With DFT (PBEsol), we obtain for Br2 Ca1 F4 Sb1 Tl1 (C2, monoclinic) a formation energy of -2.2 eV/atom. Calculations on Al1 Cu1 Y2 (Fm-3m, cubic) with DFT (PBEsol) yield a formation energy of -0.3 eV/atom. With BEEF-vdW, we obtain for Al1 B4 Mo1 (Immm, orthorhombic) a formation energy of -0.2 eV/atom. Calculations on Sc4 Sn1 Te7 (P-3m1, trigonal) with OFR2 (remark: doubtful: it includes the strain energy of another functional's geometry) yield a formation energy of -1.1 eV/atom. Calculations on Co10 Nb1 V1 (C2/m, monoclinic) with MACE-MPA-0 (machine-learned potential) yield a formation energy of 0.0 eV/atom. With HSE06 hybrid DFT, we obtain for BaAs2InS4 (I222) a formation energy of -0.7 eV/atom. Calculations on Ba4 Cd1 (I4/m, tetragonal) with PET-OMat-S (machine-learned potential) yield a formation energy of -0.1 eV/atom. With r²SCAN+rVV10, we obtain for SrCu2SiSe2Te2 (C2) a formation energy of -0.7 eV/atom. With HSE06 hybrid DFT, we obtain for C5 Si2 Ti1 W2 (P3m1, trigonal) a formation energy of 0.2 eV/atom. With DFT (PBEsol), we obtain for Ge1 P1 Sb3 Si1 Zn2 (P1, triclinic) a formation energy of 0.0 eV/atom. Calculations on lithium aluminum iodide (I-4, tetragonal) with r2SCAN meta-GGA yield a formation energy of -1.2 eV/atom. Calculations on Co1 Fe3 Ni2 (P4/mmm, tetragonal) with MACE-MPA-0 (machine-learned potential) yield a formation energy of 0.0 eV/atom. With r²SCAN+SOC, we obtain for Al2 P4 Si1 Zn1 (I-42m, tetragonal) a formation energy of -0.6 eV/atom. With r²SCAN+SOC, we obtain for Ga5 N3 Sb2 (R3m, rhombohedral) (remark: doubtful: it includes the strain energy of another functional's geometry) a formation energy of -0.2 eV/atom. With HSE06 hybrid DFT, we obtain for C1 Hf2 N1 (P4/nmm, tetragonal) a formation energy of -1.5 eV/atom. Calculations on C1 Mo2 N1 Ru2 (Pm, monoclinic) with DFT-LDA yield a formation energy of -0.1 eV/atom. Calculations on H3 Nb2 Se6 Ta1 (Cm, monoclinic) with DFT-LDA (remark: doubtful: it includes the strain energy of another functional's geometry) yield a formation energy of -0.9 eV/atom. With DFT (PBEsol), we obtain for HfZrCTe (P63mc) a formation energy of -1.0 eV/atom. Calculations on Mg2Pb2SSe3 (P3m1) with r2SCAN meta-GGA yield a formation energy of -0.9 eV/atom. With r²SCAN+D3(BJ), we obtain for S2 Se2 Sn1 Ti1 (Pm, monoclinic) a formation energy of -0.9 eV/atom. Calculations on MgHg3Ir2Cu6 (R3m) with BEEF-vdW yield a formation energy of 0.1 eV/atom. With rVV10, we obtain for Bi2 Sb2 Se1 Te5 (C2/m, monoclinic) a formation energy of -0.2 eV/atom. With RPA@PBEsol, we obtain for Fe1 V4 W3 (Im-3m, cubic) (remark: doubtful: it includes the strain energy of another functional's geometry) a formation energy of -0.1 eV/atom. With HSE06 hybrid DFT, we obtain for I4 Mn1 Rb2 (I4/mmm, tetragonal) a formation energy of -1.4 eV/atom. Calculations on Au2 Cu1 Pt1 (Cmmm, orthorhombic) with MS2 yield a formation energy of 0.0 eV/atom. Calculations on Ag1 Au1 K6 O2 (P-6m2, hexagonal) with HSE06 hybrid DFT yield a formation energy of -0.6 eV/atom. With DFT-LDA, we obtain for Ca1 Cl1 Na1 S1 (R3m, rhombohedral) a formation energy of -2.0 eV/atom. Calculations on YGa3N4 (Pmm2) with DFT-LDA (remark: doubtful: it includes the strain energy of another functional's geometry) yield a formation energy of -0.9 eV/atom. With DFT (PBEsol), we obtain for TaRuSi (Cmcm) a formation energy of -0.6 eV/atom. With optB88-vdW, we obtain for Be1 S1 Se4 Zn4 (R3m, rhombohedral) (remark: doubtful: it includes the strain energy of another functional's geometry) a formation energy of -0.8 eV/atom. With HSE06 hybrid DFT, we obtain for Al1 S2 Sn1 (R-3m, rhombohedral) (remark: doubtful: it includes the strain energy of another functional's geometry) a formation energy of -0.8 eV/atom. With DFT (PBEsol), we obtain for Al2 Ba1 Se2 Te2 (Pnc2, orthorhombic) a formation energy of -1.1 eV/atom.